Simulation summary

compound; symmetry; functional; result
CoAl6; I4/mmm; optB88-vdW; density of states within about 0.2 eV of the Fermi level 0.433 states/eV per atom
ordered In0.2Ga0.4Al0.4As; R3m; PET-MAD-S 1.6 (machine-learned potential); volume 23.9 Å³ per atom